Computed values

triclinic C20H20F6O4PS12 (P-1, no. 2) was studied in LDA, where its DOS within ~0.4 eV of E_F equals 0.067 states/eV per atom.

Within PET-MAD-S 1.6 (machine-learned potential), Rb2LiCdF6 (Fm-3m) is found to have a softest optical mode frequency at q = 0 (negative if unstable) of 90.78 cm^-1.

Within PET-OMat-S (machine-learned potential), rhombohedral Rb2K2MgP2 (R-3m, no. 166) is found to have a bulk modulus K of 14 GPa.

BaSrMg2Ag2 (Cmmm) was studied in r2SCAN, where its DOS within ~0.4 eV of E_F equals 0.659 states/eV per atom and its total energy with respect to the Fmm2-ordered phase equals 1.688 meV/atom.

tetragonal Mn2CuNiSe4 (P-42m, no. 111) was studied in MACE-MPA-0 (machine-learned potential) (remark: without LO-TO splitting), where its highest phonon wavenumber at q = 0 (without LO–TO splitting) equals 229 cm^-1.

Within HSE06, orthorhombic WTaTe4 (Cmm2, no. 35) (remark: doubtful: it includes the strain energy of another functional's geometry) is found to have a formation energy from the elements of -0.3 eV/atom.

trigonal YCuTe2 (P-3m1, no. 164) was studied in PET-OMat-S+D3(BJ) (machine-learned potential), where its C44 equals 32.07 GPa, its ν_H equals 0.299, its polycrystalline longitudinal elastic wave velocity v_l equals 3.860 km s⁻¹, its aggregate shear-wave velocity V_S equals 2.067 km s⁻¹ and its Θ_D (elastic) equals 235.9 K.

YAgSi (P-62m) was studied in rev-vdW-DF2, where its DOS within ~0.2 eV of E_F equals 0.156 states/eV per atom.